HSE06 gives La3CuAl3Ge2 (P-62m) a theoretical energy gap of 0.00 eV.

PBEsol predicts that Hf<sub>2</sub>Ge (I4/mcm) (remark: without LO-TO splitting) has a top zone-centre optical mode of 257 cm⁻¹.

MACE-MPA-0+D3(BJ) (machine-learned potential) predicts that Sr2ZnO3 (Pnma) has a lowest optical-branch frequency at the BZ center (negative for an imaginary mode) of 54.86 cm⁻¹.

PET-OMat-S (machine-learned potential) gives MgCuAgSiTe<sub>4</sub> (I-4) (remark: without LO-TO splitting) a top zone-centre optical mode of 340 cm⁻¹.

PBEsol+DMFT gives HfRhP (F-43m) a maximum PM-phase persistent d-shell moment of 0.025 μ_B and a max. instantaneous d moment of 1.187 μ_B.

r2SCAN+rVV10 gives Mn<sub>3</sub>TaGe<sub>2</sub>C<sub>2</sub> (P3m1) a near-Fermi-level density of states (DOS, window half-width ≈ 0.2 eV) of 0.318 states/eV per atom, a spin polarisation in the vicinity of the Fermi level of -37.38 % and a largest on-site spin moment of 2.388 μ_B.

Tersoff (force field) predicts that ordered Si<sub>0.5</sub>Ge<sub>0.5</sub> (R3) (at 7.5 GPa) has an average volume per atom of 18.1 Å³/atom.

r2SCAN gives PtGeSi (Imm2) a near-Fermi-level density of states (DOS, window half-width ≈ 0.2 eV) of 0.392 states/eV per atom and a Fermi-surface average of v<sub>F</sub> of 8.968 10⁵ m/s.

LDA (VWN) predicts that AlAg<sub>2</sub>Zn<sub>2</sub> (I4/mmm) has a near-Fermi-level density of states (DOS, window half-width ≈ 0.2 eV) of 0.290 states/eV per atom.

Tersoff (force field) predicts that BeO (I4/m) (+3% biaxial strain in the (001) plane) has a strain energy of 17.66 meV atom⁻¹ and an average in-plane stress (σ<sub>xx</sub> + σ<sub>yy</sub>)/2 (tensile > 0) of 9.503 GPa.

r2SCAN+D3(BJ) predicts that Cu<sub>2</sub>Si<sub>2</sub>S<sub>3</sub>O<sub>3</sub> (Pmm2) has an enthalpy of formation of -1.16 eV/atom.

CHGNet 0.3.0 (machine-learned potential) gives SnGa<sub>2</sub>Ni<sub>2</sub> (P-3m1) (-1.5% biaxial strain in the (0001) plane) a strain energy of 2.611 meV atom⁻¹ and an average in-plane stress (σ<sub>xx</sub> + σ<sub>yy</sub>)/2 (tensile > 0) of -1.536 GPa.

HSE06 gives MoNaCsCl<sub>6</sub> (P312) (-2.4% biaxial strain in the (0001) plane) a largest on-site spin moment of 1.709 μ_B.

r2SCAN predicts that CoSc<sub>2</sub> (I4/mcm) has a near-Fermi-level density of states (DOS, window half-width ≈ 0.4 eV) of 1.063 states/eV per atom.

r2SCAN predicts that Sr<sub>4</sub>PBiO (I4mm) has a D<sub>calc</sub> of 4.890 g/cm^3, a mean nearest-neighbour distance of 2.757 Å, a cell parameter a of 4.885 Å, a c-axis lattice parameter of 17.26 Å and a d<sub>avg</sub> (Sr site to first-shell neighbours) of 2.556 Å.

PBEsol gives Bi<sub>2</sub>SrBa<sub>3</sub>O (Immm) a conduction-band effective mass of 0.12 m₀.